According to ωB97M-V//PBE0-D3(BJ), the gas-phase reaction PH2(OtBu) → PH2 + OtBu (remark: not checked against measurements) has a BDE at 298 K of 331.9 kJ mol⁻¹, a ΔGr at 298 K and 1 bar of 281 kJ mol⁻¹, a ΔGr at 500 K and 1 bar of 245 kJ mol⁻¹ and a ΔGr at 700 K and 1 bar of 209 kJ mol⁻¹.